- Mg2CdZnS4 (I-42m): DFT (r2SCAN) electronic contribution to the dielectric constant 4.54, phonon contribution to the static permittivity 2.94, refraction index 2.13, n_max − n_min 0.030, normal-incidence reflectivity from ε∞ 0.130, electronic contribution to the polarizability 23.2 Å³ per formula unit
- YBiO4 (I41/a): DFT (r2SCAN) (remark: has imaginary modes) electronic contribution to the dielectric constant 5.44, refraction index 2.33, n_max − n_min 0.088, normal-incidence reflectivity from ε∞ 0.160, electronic contribution to the polarizability 11.3 Å³ per formula unit, highest polar longitudinal optical phonon frequency 651 1/cm
- Li₃UO₄ (I4/mmm): r2SCAN+U and HSE06 electronic contribution to the dielectric constant 3.79, phonon contribution to the static permittivity 16.3, refraction index 1.95, n_max − n_min 0.014, normal-incidence reflectivity from ε∞ 0.103, electronic contribution to the polarizability 9.63 Å³ per formula unit
- MgTiNi2Sb2 (I-42d): DFT (r2SCAN) electronic contribution to the dielectric constant 20.2, phonon contribution to the static permittivity 5.67, refraction index 4.49, n_max − n_min 0.026, normal-incidence reflectivity from ε∞ 0.404, electronic contribution to the polarizability 21.8 Å³ per formula unit
- Li₂Ti₆O₁₃ (C2/m): DFT (r2SCAN) electronic contribution to the dielectric constant 4.65, phonon contribution to the static permittivity 24.7, refraction index 2.16, n_max − n_min 0.257, normal-incidence reflectivity from ε∞ 0.134, electronic contribution to the polarizability 34.1 Å³ per formula unit
- MnAs₂O₆ (P3̄1m): hybrid DFT (HSE06) electronic contribution to the dielectric constant 3.63, refraction index 1.90, n_max − n_min 0.150, normal-incidence reflectivity from ε∞ 0.097, electronic contribution to the polarizability 10.5 Å³ per formula unit
- Ba(VO)₂(PO₄)₂ (P2₁/c): r2SCAN+U and HSE06 electronic contribution to the dielectric constant 3.09, phonon contribution to the static permittivity 5.67, refraction index 1.76, n_max − n_min 0.058, normal-incidence reflectivity from ε∞ 0.076, electronic contribution to the polarizability 19.2 Å³ per formula unit
- Ba₂CaIn₂O₆ (I4/mmm): hybrid DFT (HSE06) electronic contribution to the dielectric constant 3.88, refraction index 1.97, n_max − n_min 0.056, normal-incidence reflectivity from ε∞ 0.106, electronic contribution to the polarizability 20.5 Å³ per formula unit